First-principles data

At the HSE06 level, Ga_{Si}-Ti_{Si} in 4H-CSi (4H polytype, charge 0, spin 1/2, on the hexagonal site of Si and the quasi-cubic site of Si, about Cs symmetry, nucleus: Si with 4 C at 1.88 to 1.90 Å, 1.88 Å from the atom with the most spin, mean of 2 alike) (remark: probably depends on the cell's size; rough, as it's sensitive to the k-mesh; the isotropic part lacks core polarization) shows an isotropic hyperfine interaction with the ²⁹Si nucleus of 21.2 MHz and a ²⁹Si anisotropic hyperfine parameter b (with A∥ = a + 2b) of -3.07 MHz. According to rev-vdW-DF2//r²SCAN+rVV10, the reaction Zr(tfac)3* + F* → ZrF(tfac)3(g) (tfac = trifluoroacetylacetonate) at the added Zr atom (originally bonded to 6 F) on (100) surface of β-ZrF4 with one ZrF4 unit added (in-plane supercell area: 1.54 nm2) (remark: not checked against measurements; crowded by its periodic images) has a desorption energy of the volatile etch product of 2.15 eV. At the r2SCAN level, Mo_{In}-N_{O} in bixbyite In2O3 (Ia-3, No. 206) (charge +1, C1 symmetry, local vibrational mode: the highest of 2, mainly a stretch of Mo-N) (remark: its lab check passed, but had no case like this) shows a harmonic frequency of 867 cm⁻¹ and a ν̃_harm (¹⁴N → ¹⁵N at the defect's N) of 843 cm⁻¹. At the LAK on r²SCAN geometries level, an O atom (bonded to 2 In and 2 Zn at 1.93 to 2.16 Å) in amorphous In-Zn oxide (In:Zn = 5:1) (defect-free, quenched sample 7) (remark: such values missed their lab check; a learned potential made the glass) shows an oxygen-17 quadrupolar coupling C_Q of 0.95 MHz. At the PBEsol level, Ti substituting for Si at the (103)[010] symmetric tilt grain boundary in C11b MoSi2 (one solute atom per 0.99 nm²) (remark: not checked against measurements) shows a Rice-Wang embrittlement energy per solute atom, signed negative for embrittlers and positive for cohesion enhancers, solute at its lowest-energy site on either fracture surface of 0.19 eV. At the r²SCAN with semicore states level, a Zn atom (bonded to 4 O at 1.98 to 2.04 Å) (the higher in coupling of 2 such) in a-Ga-Zn-O (cation ratio Ga:Zn = 1:5) (quenched sample no. 6, free of defects) (remark: such values missed their lab check; a learned potential made the glass) shows a ⁶⁷Zn quadrupole coupling C_Q (eQV_zz/h) of 38.6 MHz. At the optB86b-vdW on r²SCAN geometries level, vacancy-assisted zirconium migration in AlCV2 (P6_3/mmc, No. 194) (substitutional on the Al site, paired with V_Al) (remark: the same calculation in r2SCAN missed its lab check; an upper bound; diffusion in real samples may be far faster) shows a Q with thermal equilibrium vacancies (relative to bulk Al) of 3.66 eV. At the r2SCAN level, an O atom (bonded to 2 In, 1 Ga and 1 Zn; 3.05 Å from the defect) at an O vacancy with one H 2.1 Å away (charge -1; as H on metal; the missing O was bonded to 2 Ga and 1 Zn; the metals nearest to the vacant site are Ga at 1.4 Å, Ga at 1.4 Å, Zn at 1.9 Å, Ga at 3.8 Å and In at 3.8 Å) in amorphous InGaZnO4 of low density (5.24 g/cm³) (remark: not checked against measurements; a learned potential made the glass; metals trap two of the electrons, and in HSE06 such forms are almost never as stable as charge +1; without the cell's charged background, about 0.2 eV higher per unit of positive charge; with the core hole its sign may differ) shows an initial-state chemical shift of the O 1s binding energy from its mean in the defect-free film of -0.38 eV and an initial-state O 1s core-level binding energy shift relative to the same atom in the defect-free structure of -0.17 eV. At the PBE0-D3(BJ)//ωB97X-D3(BJ) level, the vapor-phase conversion of Ti(CH3)Cl3 and SiH2I2 into Ti(CH3)Cl2I and SiH2ClI by exchange of ligands (remark: not checked against measurements) shows a ΔH_r(T = 298 K) of 1.8 kJ mol⁻¹. According to r²SCAN molecular dynamics, the recoil ejection of GeH from the surface of Ge(100)-(2×1) with 0.5 ML SH and 0.5 ML H, one of each on every dimer, SH on the same side of every dimer in the row (single 7.901 eV recoil event, entire GeH fragment knocked perpendicularly away from the surface, initially held by 3 Ge–Ge bonds with its Ge atom 2.34 Å lower than the highest atom, lateral cell area 1.28 nm², 0 K) has a sphere-integrated magnetic moment on the GeH fragment after 13.06 fs of 0.00 Bohr magnetons, a sphere-integrated magnetic moment on the GeH fragment after 23.64 fs of 0.00 Bohr magnetons, a sphere-integrated magnetic moment on the GeH fragment after 39.04 fs of 0.29 Bohr magnetons, a sphere-integrated magnetic moment on the GeH fragment after 56.64 fs of 0.25 Bohr magnetons, a sphere-integrated magnetic moment on the GeH fragment after 77.33 fs of 0.11 Bohr magnetons and a sphere-integrated magnetic moment on the GeH fragment after 99.96 fs of 0.20 Bohr magnetons. According to B3LYP-D4/C-PCM, the second transition state in the aqueous cleavage of the Hf-O bond of Hf(OH)3-OHf(OH)3 (a cluster model of HfO2) by H2O2 (keeping its O-O bond) (3 further explicit waters, etchant at 1 mol/L, a path on which the metal first binds the new group; at this point: H transfer) has a magnitude of the imaginary vibrational frequency of 436 cm⁻¹. At the r²SCAN+rVV10 level, the reaction W(CO)6 → W(CO)5* + CO (neutral ligand's displacement) on hydroxylated monoclinic HfO2(-111), with 2.3 terminal OH and 2.3 bridging OH per nm² (1.31 nm² cell) shows a ZPE(TS) − ZPE(separated reactants) of -0.01 eV and a change in the reaction energy on including ZPE, for separated reactants going to separated products of -0.06 eV.